Within r2SCAN meta-GGA, Fe substituting for Co in Rb2CoSe2 (Ibam) (1 in 6) (remark: not the ground state) is found to have a net μ_spin per cell of 19 μ_B and a largest on-site spin moment of 3.492 μ_B.
Substitutional titanium on the magnesium site (Ti_Mg) in zinc-blende MgSe (F-43m) (1 in every 27 substituted) was studied in r²SCAN+D3(BJ), where its net μ_spin per cell equals 2 μ_B and its largest on-site spin moment equals 1.631 μ_B.
Within HSE06 hybrid DFT, substitutional rhenium on the vanadium site (Re_V) in tetragonal scheelite VBiO₄ (1 in every 4 substituted) (remark: doubtful) is found to have a net μ_spin per cell of 0.498 μ_B and a largest on-site spin moment of 0.140 μ_B.
Within r2SCAN meta-GGA, substitutional bismuth on the selenium site (Bi_Se) (site 3 of 5) in ordered Cd₀.₈₇₅Zn₀.₁₂₅Se₀.₆₂₅Te₀.₃₇₅ (P3m1) (1 in every 15 substituted) (remark: doubtful: the moment doesn't fit the electron count, so bands are partly filled on this k-mesh) is found to have a net μ_spin per cell of 0.503 μ_B and a largest on-site spin moment of 0.127 μ_B.
Within DFT (PBEsol), Se substituting for O (site 1 of 3) in MnZn2O3 (Cc) (1 in 18) (remark: doubtful: it relaxed to a cell whose proportions differ from the given one's by over 8%) is found to have a net μ_spin per cell of 0.074 μ_B and a largest on-site spin moment of 3.932 μ_B.
Within r2SCAN meta-GGA, substitutional strontium on the potassium site (Sr_K) (next to 3 Bi and 6 K) in BiK₂Rb (P-6m2) (1 in every 12 substituted) (remark: doubtful: the moment doesn't fit the electron count, so bands are partly filled on this k-mesh) is found to have a net μ_spin per cell of 0.750 μ_B and a largest on-site spin moment of 0.094 μ_B.
A neutral Mg vacancy (site 1 of 2) in Ba2Mg2Sb3 (P-1) (28-atom cell) was studied in r²SCAN+D4 (remark: doubtful: the moment doesn't fit the electron count, so bands are partly filled on this k-mesh), where its net μ_spin per cell equals 1.061 μ_B and its largest on-site spin moment equals 0.217 μ_B.
Within r2SCAN meta-GGA, a neutral zinc vacancy (V_Zn) (site 1 of 2) in ordered Cd₀.₄Hg₀.₂Zn₀.₄S (Cm) (supercell size: 30 atoms) (remark: doubtful: the moment doesn't fit the electron count, so bands are partly filled on this k-mesh) is found to have a net μ_spin per cell of 0.811 μ_B and a largest on-site spin moment of 0.111 μ_B.
Within SCAN+rVV10, neutral vanadium on the titanium site in TaTiVO₆ (P4₂nm) (supercell size: 36 atoms) is found to have a net μ_spin per cell of 9 μ_B and a largest on-site spin moment of 1.747 μ_B.
A neutral niobium vacancy (V_Nb) in NbHfAlO₆ (P4₂nm) (supercell size: 36 atoms) was studied in DFT-LDA, where its net μ_spin per cell equals 5 μ_B and its largest on-site spin moment equals 1.041 μ_B.
Within MS-PBEl, substitutional bismuth on the nickel site (Bi_Ni) in L12 Ni₃Pt (Pm-3m) (1 in every 24 substituted) (remark: doubtful) is found to have a net μ_spin per cell of 20.71 μ_B.
Substitutional yttrium on the strontium site (Y_Sr) in Gd₂SrO₄ (Fd-3m) (1 in every 4 substituted) was studied in DFT (PBEsol) (remark: doubtful), where its net μ_spin per cell equals 55.45 μ_B and its largest on-site spin moment equals 6.787 μ_B.